{"compound": "ordered Hg0.5Zn0.5S0.75Te0.25", "space_group": "P3m1", "system": "+6.75% [1-100]/[0001] shear strain", "method": "Stillinger-Weber (force field)", "energy relative to the unstrained structure [meV per atom]": 7.041, "τ [GPa]": 1.355}
{"compound": "Co2PdNi4", "space_group": "R-3m", "system": "+2.4% (0001) biaxial strain", "method": "PET-OMat-S (machine-learned potential)", "energy relative to the unstrained structure [meV per atom]": 15.40, "half-trace of the in-plane stress tensor (compression negative) [GPa]": 8.421}
{"compound": "RuIrCo", "space_group": "Imm2", "system": "-1.6% uniaxial deformation along [001]", "method": "PET-OMat-S (machine-learned potential)", "energy relative to the unstrained structure [meV per atom]": 4.614, "axial stress under uniaxial loading (tensile positive) [GPa]": -7.420}
{"compound": "ZrTi6PtSi8", "space_group": "Pm", "system": "+1.5% uniaxial strain along [001]", "method": "PET-OMat-S (machine-learned potential)", "energy relative to the unstrained structure [meV per atom]": 1.146, "axial stress under uniaxial loading (tensile positive) [GPa]": 1.559}
{"compound": "B2 MgAg", "system": "+3% uniaxial deformation along [110], cell otherwise fixed", "method": "PET-OMAD-S (machine-learned potential)", "energy relative to the unstrained structure [meV per atom]": 5.585, "axial stress under uniaxial loading (tensile positive) [GPa]": 3.279}
{"compound": "Zr2MoRh3", "space_group": "R-3m", "system": "+3% biaxial (0001) strain at constant perpendicular cell length", "method": "PET-OMat-S (machine-learned potential)", "energy relative to the unstrained structure [meV per atom]": 36.62, "half-trace of the in-plane stress tensor (compression negative) [GPa]": 10.74}
{"compound": "ordered W0.5Mo0.5SeTe", "space_group": "P-6m2", "system": "-1.2% (0001) biaxial strain", "method": "PBEsol0", "remark": "doubtful: it includes the strain energy of another functional's geometry", "energy relative to the unstrained structure [meV per atom]": 0.012}
{"compound": "Nb2MoVO8", "space_group": "Pm", "system": "-2% uniaxial deformation along [100]", "method": "MACE-MPA-0 (machine-learned potential)", "remark": "doubtful: it relaxed to a cell whose proportions differ from the given one's by over 8%", "energy relative to the unstrained structure [meV per atom]": 1.330, "axial stress under uniaxial loading (tensile positive) [GPa]": -1.727}
{"compound": "Tl2SrPbI6", "space_group": "C2/m", "system": "-4.5% (001) biaxial strain", "method": "DFT (PBEsol)", "energy relative to the unstrained structure [meV per atom]": 16.41, "half-trace of the in-plane stress tensor (compression negative) [GPa]": -1.557}
{"compound": "Cd5ZnS3Se3", "space_group": "P3m1", "system": "+1% biaxial (0001) strain at constant perpendicular cell length", "method": "PBE+D4", "energy relative to the unstrained structure [meV per atom]": 1.884, "half-trace of the in-plane stress tensor (compression negative) [GPa]": 1.120}
{"compound": "CaCu5-type YCu5", "system": "-1.5% (0001) biaxial strain", "method": "r2SCAN meta-GGA", "energy relative to the unstrained structure [meV per atom]": 4.872, "half-trace of the in-plane stress tensor (compression negative) [GPa]": -3.047}
{"compound": "ordered Sn0.5Ge0.5F4", "space_group": "C2/m", "system": "+2% uniaxial deformation along [010]", "method": "MACE-MPA-0+D3(BJ) (machine-learned potential)", "energy relative to the unstrained structure [meV per atom]": 3.754, "axial stress under uniaxial loading (tensile positive) [GPa]": 4.212}
{"compound": "LiPbAlBi2", "space_group": "Pmmm", "system": "+3.6% biaxial strain in the (001) plane, other dimensions held", "method": "DFT-LDA", "energy relative to the unstrained structure [meV per atom]": 12.96, "half-trace of the in-plane stress tensor (compression negative) [GPa]": 1.772}
{"compound": "WS2", "system": "ultrathin sheet, both in-plane lattice constants changed by +1%", "method": "SevenNet-0+D3(BJ) (machine-learned potential)", "energy relative to the unstrained structure [meV per atom]": 3.108, "mean normal membrane stress (tension positive) [N/m]": 1.694}
{"compound": "Nb5N6", "space_group": "P63/mcm", "system": "-2% (11-20) biaxial strain", "method": "PET-MAD-S 1.6 (machine-learned potential)", "energy relative to the unstrained structure [meV per atom]": 14.89, "half-trace of the in-plane stress tensor (compression negative) [GPa]": -10.95}
{"compound": "β-SnSe", "space_group": "Cmcm", "system": "+0.75% (010) biaxial strain", "method": "DFT-LDA", "energy relative to the unstrained structure [meV per atom]": 1.167, "half-trace of the in-plane stress tensor (compression negative) [GPa]": 1.006}
{"compound": "Co3Ag", "space_group": "Imm2", "system": "+4.5% [001]/[010] shear strain", "method": "MACE-MPA-0 (machine-learned potential)", "energy relative to the unstrained structure [meV per atom]": 1.154, "τ [GPa]": 0.750}
{"compound": "ordered GaTe0.5Se0.5", "space_group": "R3m", "system": "-0.5% (0001) biaxial strain", "method": "MACE-MPA-0+D3(BJ) (machine-learned potential)", "energy relative to the unstrained structure [meV per atom]": 0.352, "half-trace of the in-plane stress tensor (compression negative) [GPa]": -0.424}
{"compound": "SrPbZr2O6", "space_group": "Pmm2", "system": "+0.5% uniaxial deformation along [010]", "method": "SevenNet-l3i5 (machine-learned potential)", "energy relative to the unstrained structure [meV per atom]": 0.222, "axial stress under uniaxial loading (tensile positive) [GPa]": 0.926}
{"compound": "ZrS2", "system": "ultrathin sheet, uniaxial Δa/a0 = +1%, with a the shortest lattice vector", "method": "DFT-LDA", "energy relative to the unstrained structure [meV per atom]": 0.706, "uniaxial stress as force per unit width (positive for tension) [N/m]": 0.767}
{"compound": "NaAuTe", "space_group": "P63/mmc", "system": "+1% uniaxial deformation along [0001], cell otherwise fixed", "method": "MACE-MPA-0 (machine-learned potential)", "energy relative to the unstrained structure [meV per atom]": 0.216, "axial stress under uniaxial loading (tensile positive) [GPa]": 0.246}
{"compound": "InGa3AlSb5", "space_group": "Imm2", "system": "-2.4% biaxial strain in the (001) plane", "method": "PBE+D4", "remark": "doubtful", "energy relative to the unstrained structure [meV per atom]": 8.974}
{"compound": "Ca3WO6", "space_group": "R-3", "system": "+2% biaxial (0001) strain at constant perpendicular cell length", "method": "r2SCAN meta-GGA", "remark": "doubtful", "energy relative to the unstrained structure [meV per atom]": 8.697}
{"compound": "Li2TaNbO6", "space_group": "I4mm", "system": "-0.75% biaxial strain in the (001) plane", "method": "PET-OMat-S+D3(BJ) (machine-learned potential)", "energy relative to the unstrained structure [meV per atom]": 1.101, "half-trace of the in-plane stress tensor (compression negative) [GPa]": -1.811}
{"compound": "TaW4Mo3", "space_group": "Cmmm", "system": "+1% uniaxial deformation along [010]", "method": "EAM (force field)", "energy relative to the unstrained structure [meV per atom]": 1.714, "axial stress under uniaxial loading (tensile positive) [GPa]": 3.435}
{"compound": "Ba4PbSn5O15", "space_group": "P4/mmm", "system": "+4.5% [100]/[001] shear strain", "method": "PET-OMat-S+D3(BJ) (machine-learned potential)", "energy relative to the unstrained structure [meV per atom]": 7.924, "τ [GPa]": 3.964}
{"compound": "Sr2TiSnO6", "space_group": "I4/m", "system": "+1.5% uniaxial deformation along [001], cell otherwise fixed", "method": "PET-MAD-S 1.6 (machine-learned potential)", "energy relative to the unstrained structure [meV per atom]": 2.634, "axial stress under uniaxial loading (tensile positive) [GPa]": 4.404}
{"compound": "Cu4BiAs3S4", "space_group": "Pm", "system": "+1.6% biaxial (001) strain at constant perpendicular cell length", "method": "DFT (PBEsol)", "energy relative to the unstrained structure [meV per atom]": 4.653, "half-trace of the in-plane stress tensor (compression negative) [GPa]": 2.410}
{"compound": "MoAg", "space_group": "Cmmm", "system": "-1.6% (100) biaxial strain", "method": "DFT (PBE)", "remark": "doubtful", "energy relative to the unstrained structure [meV per atom]": 1.422}
{"compound": "CSi3", "space_group": "P-4m2", "system": "+1.5% [100]/[001] shear strain", "method": "Tersoff (force field)", "remark": "doubtful: it relaxed to a cell whose proportions differ from the given one's by over 8%", "energy relative to the unstrained structure [meV per atom]": 1.112, "τ [GPa]": 1.665}
{"compound": "RhPtPb4", "space_group": "Cmme", "system": "-1% uniaxial deformation along [100]", "method": "MACE-MPA-0 (machine-learned potential)", "energy relative to the unstrained structure [meV per atom]": 0.642, "axial stress under uniaxial loading (tensile positive) [GPa]": -0.882}
{"compound": "MoSeTe", "space_group": "Pm", "system": "+1.5% uniaxial deformation along [001]", "method": "rev-vdW-DF2", "energy relative to the unstrained structure [meV per atom]": 0.534, "axial stress under uniaxial loading (tensile positive) [GPa]": 0.607}